DFT results

compound; symmetry; functional; result
triclinic MgSnP2O7; No. 2; r²SCAN; "average QTAIM atomic volume of Mg 5.5 Å3; average QTAIM atomic volume of Sn 19.5 Å3; average QTAIM atomic volume of P 2.8 Å3; average QTAIM atomic volume of O 15.0 Å3"
rhombohedral Y2ScVO6; No. 146; r2SCAN+U; "average QTAIM atomic volume of Y 12.8 Å3; average QTAIM atomic volume of Sc 8.2 Å3; average QTAIM atomic volume of V 8.0 Å3; average QTAIM atomic volume of O 13.5 Å3"
FeCo2Pt; I4/mmm; r²SCAN; "average QTAIM atomic volume of Fe 10.3 Å3; average QTAIM atomic volume of Co 10.8 Å3; average QTAIM atomic volume of Pt 17.8 Å3"
monoclinic Y5Te8; No. 12; r2SCAN+rVV10; "average QTAIM atomic volume of Y 16.3 Å3; average QTAIM atomic volume of Te 47.6 Å3"
cubic SrCaAuAs; No. 216; r2SCAN+rVV10; "average QTAIM atomic volume of Sr 18.3 Å3; average QTAIM atomic volume of Ca 14.5 Å3; average QTAIM atomic volume of Au 32.7 Å3; average QTAIM atomic volume of As 35.2 Å3"
CsPaCl14; P1; r2SCAN+rVV10; "average QTAIM atomic volume of Cs 40.3 Å3; average QTAIM atomic volume of Pa 17.6 Å3; average QTAIM atomic volume of Cl 29.6 Å3"
orthorhombic NdMoO4Cl; No. 55; r²SCAN; "average QTAIM atomic volume of Nd 16.6 Å3; average QTAIM atomic volume of Mo 11.2 Å3; average QTAIM atomic volume of O 17.0 Å3; average QTAIM atomic volume of Cl 32.3 Å3"
orthorhombic Ag3Br2F; No. 36; r²SCAN; "average QTAIM atomic volume of Ag 19.7 Å3; average QTAIM atomic volume of Br 28.5 Å3; average QTAIM atomic volume of F 13.5 Å3"
YScTeO6; P-31c; r²SCAN; "average QTAIM atomic volume of Y 13.0 Å3; average QTAIM atomic volume of Sc 8.3 Å3; average QTAIM atomic volume of Te 8.3 Å3; average QTAIM atomic volume of O 14.4 Å3"
monoclinic Ti4Te5S; No. 12; r²SCAN; "average QTAIM atomic volume of Ti 10.9 Å3; average QTAIM atomic volume of Te 34.0 Å3; average QTAIM atomic volume of S 21.6 Å3"
monoclinic sodium zinc orthophosphate (NaZnPO4); No. 14; r²SCAN; "average QTAIM atomic volume of Na 8.9 Å3; average QTAIM atomic volume of Zn 11.1 Å3; average QTAIM atomic volume of P 2.8 Å3; average QTAIM atomic volume of O 17.5 Å3"
ZrZnSi; Pnma; r²SCAN; "average QTAIM atomic volume of Zr 14.9 Å3; average QTAIM atomic volume of Zn 14.6 Å3; average QTAIM atomic volume of Si 19.4 Å3"